{"compound": "SnSi4Ge5", "space_group": "R3m", "system": "-1% biaxial strain in the (11-20) plane", "method": "PBE", "strain energy [meV/atom]": 2.278, "mean in-plane stress σ∥ (positive = tensile) [GPa]": -1.473}
{"compound": "rhombohedral ordered NiGe0.25Si0.75", "space_group": "No. 146", "system": "under biaxial strain of -3% in the (0001) plane", "method": "MACE-MPA-0 (machine-learned potential)", "strain energy [meV/atom]": 16.31, "mean in-plane stress σ∥ (positive = tensile) [GPa]": -7.604}